DFT results

Crystal & Symmetry & Case & Theory & Result \\
\hline
La2CoRuSi2 & P-4m2 & - & r²SCAN & electronic DOS at the Fermi energy 0.37 per eV per atom \\
AgPd4Se8 & F-43m & - & r²SCAN & orbital-resolved DOS at E_F for Ag 4d (eV⁻¹ per Ag atom) 0.055; orbital-resolved DOS at E_F for Pd 4d (eV⁻¹ per Pd atom) 0.43; orbital-resolved DOS at E_F for Se 4p (eV⁻¹ per Se atom) 0.45 \\
Li2BaThBr8 & P2/m & - & r2SCAN+rVV10 & CBM effective mass 18.00 m_0 \\
trisodium hexachlororhodate & P-31c & - & HSE06 & calculated band gap 3.62 eV \\
SrNp(PO4)2 & Cmce & 237Np Mössbauer spectroscopy & r²SCAN & Np Mössbauer shift δ (w.r.t. NpAl2) -5 mm/s \\
Zr5Sb & Cmmm & - & r²SCAN & average net Bader charge per Zr atom 0.33 e; average net Bader charge per Sb atom -1.66 e \\
SnGeSi2 & I-42d & - & r²SCAN & CBM effective mass 0.28 m_0 \\
ZnMnSe2 & R3m & - & r²SCAN & bulk-to-shear modulus ratio 2.75; longitudinal sound velocity v_L 4.22 km s⁻¹; transverse elastic wave velocity v_t 2.09 km s⁻¹; average sound velocity 2.34 km s⁻¹; Debye characteristic temperature 242 K; glass limit of κ_lat 0.56 W/m-K \\